DFT results

When SrCu3Si2 [C2/m] is calculated with r2SCAN, the B$_{0}$ is 90 GPa.
When In31SbTe32S16 [Cm] is calculated with HSEsol, the V/N is 32.2 Å³/atom.
We ran r2SCAN on the (310) facet of CeCu2In [Fm-3m, no. 225] and found that its γ$_{surf}$ is 1.18 J m-2.
We ran r2SCAN+rVV10 on Hf2MoIn [P4/mmm] and found that its computed band gap E$_{g}$ is 0.00 eV.